We ran r²SCAN on La3CrN5 in I4/mcm and found that its high-frequency dielectric constant ε∞ (r2SCAN) is 9.46.

When CsAgBr2 in Cmcm is calculated with r²SCAN, the high-frequency dielectric constant ε∞ (r2SCAN) is 3.38.

When Na3YP6O18 in P312 is calculated with r²SCAN, the high-frequency dielectric constant ε∞ (r2SCAN) is 2.36.

When BaSiO3 in P212121 is calculated with r²SCAN, the high-frequency dielectric constant ε∞ (r2SCAN) is 2.84.

We ran r²SCAN on K3BaCu7S6 in C2/m and found that its high-frequency dielectric constant ε∞ (r2SCAN) is 7.08.

We ran r²SCAN on Be2B2O5 in Ccc2 and found that its high-frequency dielectric constant ε∞ (r2SCAN) is 2.85.

We ran r²SCAN on ZnBe2MoN4 in Pc and found that its high-frequency dielectric constant ε∞ (r2SCAN) is 6.79.

We ran r²SCAN on ordered Mg0.5Cd0.5Se0.25S0.75 in P-4m2 and found that its high-frequency dielectric constant ε∞ (r2SCAN) is 4.77.

When calcite-type ScBO3 in R-3c is calculated with r²SCAN, the high-frequency dielectric constant ε∞ (r2SCAN) is 3.63.

When Rb2Li2SnO4 in P-1 is calculated with r²SCAN, the high-frequency dielectric constant ε∞ (r2SCAN) is 2.89.

We ran r²SCAN on beta-bismuth monoiodide and found that its high-frequency dielectric constant ε∞ (r2SCAN) is 8.31.

We ran r²SCAN on KSiBO4 in I-4 and found that its high-frequency dielectric constant ε∞ (r2SCAN) is 2.46.

When MgZn2S3 in Imm2 is calculated with r²SCAN, the high-frequency dielectric constant ε∞ (r2SCAN) is 4.80.

When LiBi2SbO6 in C2/c is calculated with r²SCAN, the high-frequency dielectric constant ε∞ (r2SCAN) is 4.76.

We ran r²SCAN on KAgF2 in I41/amd and found that its high-frequency dielectric constant ε∞ (r2SCAN) is 2.65.

When BaCu2ThSe4 in P-3m1 is calculated with r²SCAN, the high-frequency dielectric constant ε∞ (r2SCAN) is 8.99.

We ran r²SCAN on Cu5ScS4 in P2/m and found that its high-frequency dielectric constant ε∞ (r2SCAN) is 10.72.

When Mg3Sc2Si3O12 in I-42d is calculated with r²SCAN, the high-frequency dielectric constant ε∞ (r2SCAN) is 3.21.

When BYNO in Fm-3m is calculated with r²SCAN, the high-frequency dielectric constant ε∞ (r2SCAN) is 4.43.

We ran r²SCAN on magnesium thioaluminate in R3m and found that its high-frequency dielectric constant ε∞ (r2SCAN) is 5.35.

We ran r²SCAN on K3HgCl3 in Pm-3m and found that its high-frequency dielectric constant ε∞ (r2SCAN) is 2.56.

We ran r²SCAN on Hg2P2Se6 in C2/c and found that its high-frequency dielectric constant ε∞ (r2SCAN) is 6.96.

When rubidium fluoride in R3m is calculated with r²SCAN, the high-frequency dielectric constant ε∞ (r2SCAN) is 2.07. When RbF (phase not stated) is measured, the electronic permittivity is 1.93 (squared refractive index extrapolated from visible to infinite wavelength).

When In2TeCl6 in Fm-3m is calculated with r²SCAN, the high-frequency dielectric constant ε∞ (r2SCAN) is 4.57.